SnSi<sub>7</sub> [P-43m]
functional: optB88-vdW
formation energy: 0.09 eV/atom

Sn<sub>2</sub>CSi [R3m]
functional: PBE
formation energy: 0.58 eV/atom

Ga<sub>2</sub>Al<sub>2</sub>N<sub>3</sub>As [Pm]
functional: PET-OMAD-S (machine-learned potential)
formation energy: -0.62 eV/atom

SrAg<sub>3</sub>AuSb<sub>2</sub> [R3m]
functional: MACE-MPA-0 (machine-learned potential)
formation energy: -0.30 eV/atom

Lu<sub>2</sub>ScTl<sub>9</sub> [P-3m1]
functional: RPBE
formation energy: -0.03 eV/atom

MoNb<sub>2</sub>N<sub>3</sub> [C2/m]
functional: PBEsol
formation energy: -0.92 eV/atom

W4Mo3N7 [P-6m2], P-6m2 order with 7% unlike pairs
functional: PET-OMat-S (machine-learned potential)
formation energy: -0.30 eV/atom

Ti3Cr2Al2C3 [R-3m]
functional: PBE
formation energy: -0.51 eV/atom

Li<sub>2</sub>Be<sub>2</sub>CS [P4mm]
functional: LDA
formation energy: -0.51 eV/atom

Ta<sub>7</sub>Fe<sub>6</sub>B<sub>8</sub> [P6/m]
functional: PBE
formation energy: -0.64 eV/atom

AlScGa6N8 [C2/m]
functional: r2SCAN
formation energy: -0.56 eV/atom

Zr<sub>4</sub>GeBi<sub>7</sub> [Pm]
functional: PET-MAD-S 1.6 (machine-learned potential)
formation energy: -0.35 eV/atom